DFT results

We ran PBEsol on a neutral cobalt-on-manganese antisite defect (CoMn) in intermetallic MnCo<sub>2</sub>Ga<sub>3</sub> (P4/mmm, tetragonal) (vs. pure elements, 24 atoms/cell) and found that its energy of formation is 0.00 eV.
When indium gallium aluminum phosphide (In<sub>4</sub>GaAl<sub>3</sub>P<sub>8</sub>) (Cm, monoclinic) is calculated with r2SCAN, the a is 13.92 Å, the unit-cell parameter b is 8.044 Å and the c is 6.963 Å.
We ran PBEsol on a (110)-oriented surface of intermetallic MgMnRhPt (F-43m, cubic) (6.5 Å thick layer) and found that its average nearest-neighbor distance is 2.584 Å, its slab thickness between the outermost nuclei is 4.909 Å and its minimum nearest-neighbour distance is 2.526 Å.
We ran SOGGA on the (001) surface of BaNi3Ga2 (P-1) (13.9 Å film) and found that its density of states within about 0.2 eV of the Fermi energy is 0.761 states/eV per atom.
We ran r²SCAN+SOC on Pb substituting for Cu in wurtzite-stannite Cu2ZnGeS4 (Pmn21) (1 in 8) (remark: doubtful: it includes the strain energy of another functional's geometry) and found that its substitutional energy is 2.21 eV.
We ran r²SCAN+rVV10 on Li substituting for Mg (site 1 of 2) in magnesium cobalt tungsten oxide Mg2CoWO6 (R3, #146) (1 of 8 replaced) (remark: doubtful: the run may have ended in a false, metastable or unconverged electronic or spin state) and found that its calculated largest E<sub>g</sub> near the Fermi energy is 1.248 eV and its calculated HOMO-LUMO energy gap ΔE<sub>HL</sub> is 0.000 eV.
We ran PBEsol on cesium potassium sulfide (CsKS) (P4/nmm, tetragonal) and found that its electron effective mass is 0.30 m0.
We ran WC on a (110)-oriented surface of tungsten manganese silicide (WMn<sub>2</sub>Si) (Fm-3m, cubic) (6.1 Å thick layer) (remark: doubtful: it includes the strain energy of another functional's geometry) and found that its surface energy γ is 3.01 J m-2.
When RuIr2Co9 (P-6m2) is calculated with HSE06 (remark: doubtful: it includes the strain energy of another functional's geometry), the formation energy from the elements is 0.02 eV/atom.
We ran r2SCAN on Zr substituting for W in NbWMn4 (F-43m) (1 in 4) (remark: doubtful) and found that its total spin moment per cell is 25.02 Bohr magnetons.
We ran PBEsol on ordered InSe<sub>0.5</sub>S<sub>0.5</sub> (P2/m, monoclinic) and found that its transverse acoustic velocity v<sub>T</sub> in polycrystalline form is 1.846 km/s and its Debye temperature from elastic constants is 210.5 K.
We ran vdW-DF2 on a neutral vanadium-on-iron antisite defect (site 2 of 6) in intermetallic VFe<sub>14</sub>Ir (Cmmm, orthorhombic) (simulation box of 32 atoms) (remark: doubtful) and found that its density of states within about 0.4 eV of the Fermi energy is 0.879 states/eV per atom, its spin polarization near the Fermi level is 4.78 %, its total spin moment per cell is 57.31 Bohr magnetons and its largest local magnetic moment (spin contribution) is 2.407 Bohr magnetons.
We ran r²SCAN+rVV10 on intermetallic Co<sub>8</sub>Pt<sub>3</sub> (C2/m, monoclinic) and found that its density of states within about 0.4 eV of the Fermi energy is 0.840 states/eV per atom, its spin polarization near the Fermi level is -70.42 % and its largest local magnetic moment (spin contribution) is 2.066 Bohr magnetons.
Measurements on Fe3Si (Fm-3m) find an ordered moment of 2.3 μB (D03, for Fe, B site, approximate, neutron diffraction). We ran BEEF-vdW on iron silicide (Fe<sub>3</sub>Si) (Fm-3m, cubic) and found that its density of states within about 0.4 eV of the Fermi energy is 0.835 states/eV per atom, its spin polarization near the Fermi level is -5.60 % and its largest local magnetic moment (spin contribution) is 2.545 Bohr magnetons.
We ran r2SCAN on calcium platinum palladium silicide (Ca<sub>2</sub>Pt<sub>3</sub>PdSi<sub>4</sub>) (C222, orthorhombic) and found that its density of states within about 0.4 eV of the Fermi energy is 0.393 states/eV per atom.
We ran PBEsol on intermetallic Hf<sub>5</sub>MnFe<sub>4</sub> (P4/mmm, tetragonal) and found that its net magnetic moment μ is 0.03 μ_B/atom.
We ran vdW-DF2 on MnP-type NiSi (Pnma, orthorhombic) and found that its density of states within about 0.2 eV of the Fermi energy is 0.337 states/eV per atom.
When a (001)-oriented surface of intermetallic TiCoAl (Cmcm, orthorhombic) (4.0 Å thick layer) is calculated with optB86b-vdW, the work function φ is 4.23 eV.
We ran r²SCAN+D3(BJ) on an indium-for-scandium substitution (InSc) in ScSb<sub>3</sub>S<sub>6</sub> (P2<sub>1</sub>/m, monoclinic) (1-in-4 replacement) and found that its a is 10.96 Å, its unit-cell parameter b is 3.729 Å, its c is 11.63 Å, its ⟨d<sub>NN</sub>⟩ (dopant site, 8-fold coordination) is 2.846 Å and its lattice volume change on a per-atom basis is 1.081 %.
When a (11-20)-oriented surface of calcium mercury bromide (CaHgBr<sub>2</sub>) (R-3m, rhombohedral) (10.4 Å thick layer) is calculated with PET-OMat-S (machine-learned potential), the surface energy γ is 0.19 J m-2.
We ran PBEsol on a neutral nitrogen vacancy (VN) (next to 3 Hf and 1 Ti) in ordered Hf<sub>0.5</sub>Ti<sub>0.5</sub>N (R3m, rhombohedral) (vs. pure elements, 28 atoms/cell) and found that its energy of formation is 3.79 eV.
We ran HSE06 on NaAg<sub>2</sub>SbBr<sub>6</sub> (R3, rhombohedral) and found that its calculated largest E<sub>g</sub> near the Fermi energy is 3.374 eV and its calculated HOMO-LUMO energy gap ΔE<sub>HL</sub> is 3.374 eV.
We ran LDA on barium strontium manganese fluoride (BaSrMn<sub>2</sub>F<sub>12</sub>) (R-3m, rhombohedral) (remark: doubtful) and found that its hole effective mass m<sub>h</sub>* harmonically averaged over directions is 5.757 m0.
We ran SCAN on a neutral boron vacancy (VB) in AlB2-type NbB<sub>2</sub> (supercell of 24 atoms, under niobium-rich conditions) (remark: doubtful: it includes the strain energy of another functional's geometry) and found that its energy of formation is -0.68 eV.